DFT results

At the r2SCAN+SOC level, a (110)-oriented surface of Sc3BiTe2 (I4/mmm, no. 139) (11.7 Å film) shows a density of states within about 0.2 eV of the Fermi level of 0.658 states/eV per atom.
At the BEEF-vdW level, La2YO3 (P-3m1, no. 164) shows a density of states within about 0.2 eV of the Fermi level of 0.497 states/eV per atom.
According to DFT-r2SCAN, TiMoCu (P4/nmm, no. 129) has a density of states within about 0.2 eV of the Fermi level of 0.484 states/eV per atom.
At the SG4 level, ZrRhZnIn (F-43m) shows a density of states within about 0.2 eV of the Fermi level of 0.438 states/eV per atom and a mean Fermi velocity of 2.754 10⁵ m/s.
At the DFT-r2SCAN level, a (110)-oriented surface of Ti3Fe2Pd (P4/mmm, no. 123) (10.1 Å film) shows a density of states within about 0.2 eV of the Fermi level of 0.703 states/eV per atom.
At the HSE12 level, the (10-10) surface of CaPd2Sn (P63/mmc) (11.8 Å film) shows a density of states within about 0.2 eV of the Fermi level of 0.396 states/eV per atom.
At the DFT-PBEsol level, the (11-20) surface of Co3Zn (P-6m2) (7.5 Å film) shows a density of states within about 0.2 eV of the Fermi level of 0.943 states/eV per atom and a largest spin moment on one atom of 1.912 μB.
At the DFT-HSE06 level, a (100)-oriented surface of SrAuP (I-4m2, no. 119) (8.6 Å film) shows a density of states within about 0.2 eV of the Fermi level of 0.247 states/eV per atom.
At the DFT-PBEsol level, Mg4Au5Al (P4/mmm, no. 123) shows a density of states within about 0.2 eV of the Fermi level of 0.247 states/eV per atom.
According to DFT (LDA), a (110)-oriented surface of WCr4 (I4/m, no. 87) (4.6 Å film) has a density of states within about 0.2 eV of the Fermi level of 1.293 states/eV per atom.
According to SOGGA, Bi2AsSe (R-3m, no. 166) has a density of states within about 0.2 eV of the Fermi level of 0.530 states/eV per atom and a mean Fermi velocity of 8.791 10⁵ m/s.
At the DFT-HSE06 level, a (11-20) film of BaLa3 (about 11 Å thick) shows a density of states within about 0.2 eV of the Fermi level of 1.341 states/eV per atom.
At the DFT-HSE06 level, a (110)-oriented surface of La2IrPd (P4/mmm, no. 123) (7.6 Å film) shows a density of states within about 0.2 eV of the Fermi level of 0.487 states/eV per atom.
At the DFT-HSE06 level, a (010)-oriented surface of WRh5 (Amm2, no. 38) (6.8 Å film) shows a density of states within about 0.2 eV of the Fermi level of 0.787 states/eV per atom.
At the DFT-r2SCAN level, a (001)-oriented surface of V2Pt (Fmmm, no. 69) (11.7 Å film) shows a density of states within about 0.2 eV of the Fermi level of 1.373 states/eV per atom.
According to DFT-HSE06, a thin film exposing the (001) face of Ta3Mo (about 11 Å thick ({332} on the underlying cubic axes)) has a density of states within about 0.2 eV of the Fermi level of 0.708 states/eV per atom.
At the DFT-r2SCAN level, a thin film exposing the (100) face of NbPt (about 9 Å thick, with Ti for the outermost Nb) shows a density of states within about 0.2 eV of the Fermi level of 1.222 states/eV per atom.
According to DFT-r2SCAN, a (100)-oriented surface of IrRh2Zn (I4/mmm, no. 139) (3.8 Å film) has a density of states within about 0.2 eV of the Fermi level of 1.105 states/eV per atom.
According to vdW-DF3-opt1, TaNbN (P21/m) has a density of states within about 0.2 eV of the Fermi level of 0.398 states/eV per atom.
According to r2SCAN+SOC, a (100)-oriented surface of Y2Pt2Sn (P4/mbm, no. 127) (11.4 Å film) (remark: doubtful) has a density of states within about 0.2 eV of the Fermi level of 0.455 states/eV per atom.
According to DFT-PBEsol, the (010) surface of CoNiAl3 (Imm2) (5.5 Å film) has a density of states within about 0.2 eV of the Fermi level of 0.833 states/eV per atom, a spin polarisation near the Fermi level of -22.82 % and a largest spin moment on one atom of 1.007 μB.
According to DFT-r2SCAN, a thin film exposing the (100) face of TaVMo (about 8 Å thick (on the ordered crystal's own axes), with Ti for the outermost V) has a density of states within about 0.2 eV of the Fermi level of 0.879 states/eV per atom.
At the DFT-r2SCAN level, a (100) film of Zr2AlSi2 (about 8 Å thick (on the ordered crystal's own axes), with Ga for the outermost Al) shows a density of states within about 0.2 eV of the Fermi level of 0.487 states/eV per atom.
According to DFT-HSE06, the (110) surface of TaNi2Al3 (P4/mmm) (8.1 Å film) has a density of states within about 0.2 eV of the Fermi level of 0.469 states/eV per atom.
At the DFT-HSE06 level, a (001)-oriented surface of SrNi2In2 (C2/m, no. 12) (9.6 Å film) (remark: doubtful) shows a density of states within about 0.2 eV of the Fermi level of 0.607 states/eV per atom.
According to DFT-PBEsol, a thin film exposing the (11-20) face of Pt2Zn4AlSi (about 10 Å thick (on the ordered crystal's own axes), with Pd for the outermost Pt) (remark: doubtful) has a density of states within about 0.2 eV of the Fermi level of 0.318 states/eV per atom.
According to rev-vdW-DF2, a thin film exposing the (10-11) face of PtAg2 (about 11 Å thick ({511} on the underlying cubic axes)) has a density of states within about 0.2 eV of the Fermi level of 0.392 states/eV per atom.
According to r2SCAN+rVV10, a (010)-oriented surface of NbRu2NiAl2 (Amm2, no. 38) (8.4 Å film) has a density of states within about 0.2 eV of the Fermi level of 0.565 states/eV per atom.
At the DFT-PBEsol level, the (001) surface of PtPd8 (I4/mmm) (5.8 Å film) (remark: doubtful) shows a density of states within about 0.2 eV of the Fermi level of 2.279 states/eV per atom.
According to SCAN+rVV10, the (100) surface of TiCoPtGa (I-4m2) (9.6 Å film) has a density of states within about 0.2 eV of the Fermi level of 0.649 states/eV per atom.
At the DFT-r2SCAN level, a (110)-oriented surface of MgSc2Ir (P4/mmm, no. 123) (13.2 Å film) shows a density of states within about 0.2 eV of the Fermi level of 0.591 states/eV per atom.
According to DFT-r2SCAN, a (10-10)-oriented surface of PtPd2Au (R-3m, no. 166) (8.0 Å film) has a density of states within about 0.2 eV of the Fermi level of 1.363 states/eV per atom.